Calculated properties

According to ωB97M(2) with measured sublimation enthalpies and rev-vdW-DF2's formation energy of the solid, the reaction NiCp(NO)(g) + 12/5 SiH2Cl2(g) → NiSi(s) + 4/5 CpH(g) + 7/5 SiCl2(g) + CO(g) + 2 HCl(g) + NH3(g) (remark: the same calculation in ωB97M-V missed its lab check) has a reaction enthalpy at 298 K of 0.92 eV.
At the HSE06 on r2SCAN+rVV10 geometries level, wz-AlN:Ca,Zr with 16.7% Ca and 16.7% Zr as percentages of all cation sites ((0001) film at +1% biaxial strain, one quasi-random Al32Ca8Zr8N48 cell, uniform polarization reversal through the layered hexagonal structure) shows a calculated band gap (at the transition state) of 1.64 eV.
At the LC-ωPBE-D3(BJ)/SMD//B3LYP-D4 level, the aqueous cleavage of the Si-Br bond of SiH(SiH3)2-Br (a cluster model of silicon after a halogen's etch) by water (helped by HF) (3 further explicit waters, etchant at 1 mol/L, associative path) (remark: this method missed its lab check; counts from a minimum that may not be reached; rough, as its top isn't a saddle) shows a Gibbs energy barrier at 25 °C (largest rise from the reactants or any minimum reached first, even off the path) of 32.9 kJ/mol.
At the G0W0@ωB97X-D3(BJ)//ωB97X-D3(BJ) level, gaseous Zn(OEt) (name: ethoxozinc) (remark: not checked against measurements) shows a binding energy of occupied level 1 (counted from the highest, with levels of like energy grouped) of 8.3 eV, a binding energy of occupied level 2 (counted from the highest, with levels of like energy grouped) of 9.6 eV, a binding energy of occupied level 3 (counted from the highest, with levels of like energy grouped) of 9.9 eV, a binding energy of occupied level 4 (counted from the highest, with levels of like energy grouped) of 10.5 eV, a binding energy of occupied level 5 (counted from the highest, with levels of like energy grouped) of 13.2 eV and a binding energy of occupied level 6 (counted from the highest, with levels of like energy grouped) of 14.0 eV.
At the r²SCAN level, zinc blende GaN with As on 2.08% of the anion sites (stress-free, Ga48N47As cell) (remark: not checked against measurements) shows an energy relative to the wurtzite phase of 10.9 meV per formula unit.
At the B2GP-PLYP-D3(BJ)//ωB97X-D3(BJ) level, the gas-phase ion-pair formation e⁻ + CoH(iPr-amd) → CoH⁻ + iPr-amd⁺ (rearranged) + e⁻ (iPr-amd: N,N'-diisopropylacetamidinato) (remark: not checked against measurements; a ground state's spin is unsure) shows a thermochemical threshold energy at 0 K of 8.92 eV.
According to optB86b-vdW on r2SCAN geometries, solute Sn atoms in molybdenum monocarbide in P-6m2 (rich limits set by the pure elements or spontaneous vacancies, ignoring other compounds) (remark: the same calculation in r2SCAN missed its lab check; this route is in doubt) has an equilibrium activation energy of diffusion by Mo vacancies, from its most stable site (Mo-rich) of 8.78 eV, an equilibrium activation energy of diffusion by C vacancies, from its most stable site (Mo-rich) of 6.49 eV, an equilibrium activation energy of diffusion by Mo vacancies, from its most stable site (C-rich) of 8.33 eV and an equilibrium activation energy of diffusion by C vacancies, from its most stable site (C-rich) of 7.84 eV.
At the LC-ωPBE-D3(BJ)/SMD//B3LYP-D4 level, the aqueous cleavage of the Si-F bond of Si(OH)3-F by acid hydrolysis with H3O⁺ (no further explicit waters, etchant at 1 mol/L, associative path) (remark: this method missed its lab check; the change with temperature is unreliable; with so few waters the barrier may be far off) shows a log10 of the Eyring rate per bond in s⁻¹ (80 °C, 1 mol/L of etchant) of -8.4 and a log10 of the Eyring rate per bond in s⁻¹ (160 °C, 1 mol/L of etchant) of -5.6.
According to ωB97X-D3(BJ), the bimolecular gas-phase exchange SiH<sub>2</sub>(OCH<sub>3</sub>)<sub>2</sub> + BH<sub>3</sub> → SiH<sub>3</sub>OCH<sub>3</sub> + BH<sub>2</sub>OCH<sub>3</sub> has a Si-O distance (reacting bond in the first reactant) of 1.64 Å, a Si-O Mayer bond order (reacting bond in the first reactant) of 1.16, a Hirshfeld charge on the Si in the first reactant of 0.44 e, a B-H distance (reacting bond in the second reactant) of 1.20 Å, a B-H Mayer bond order (reacting bond in the second reactant) of 0.98 and a Hirshfeld charge on the B in the second reactant of 0.18 e.
According to r2SCAN+rVV10, a C atom (bonded to 3 H, and to Hf of the surface) of intact adsorbed InMe3 on monoclinic HfO<sub>2</sub>(-111) fluorinated to 18.3 F atoms/nm² (coverage 0.76 per nm²) (remark: the surface is metastable, as it has a lower form; partly dissociated, with a bond stretched by over 18%; at best metastable, as a reacted form is lower; a bond of the surface opens) has a shortest bond length C-H of 1.09 Å, a longest bond length C-H of 1.10 Å, a bond length C-Hf (to the surface) of 2.29 Å and a height above the adsorbate-free surface's top heavy atom of 0.0 Å.
According to rev-vdW-DF2, a bilayer of ZrSSe (Se-Zr-S from the bottom) on ZrSSe (S-Zr-Se from the bottom) sliding from AbC AcB to AbC BaC stacking (sites lettered from the bottom, anions in capitals) (remark: the same calculation in r2SCAN+rVV10 missed its lab check; sensitive to the choice of valence shells) has a width of a shear domain wall (Frenkel-Kontorova model) of 4.20 nm.
According to PBEsol ΔSCF on r2SCAN+rVV10 geometries, an F atom (in C5HF6O2; bonded to C; one of 6 alike) of reacted hexafluoroacetylacetone (enol) (split into C5HF6O2 (on Al) and H (on O)) on bare, unpassivated (0001) surface of the α polymorph of Al<sub>2</sub>O<sub>3</sub> (coverage 0.73 per nm²) (remark: not checked against measurements; other products may be lower) has a core-level F 1s binding-energy shift (relative to F bonded to C in gaseous Hhfac, a mean over 6 such atoms) of -0.72 eV.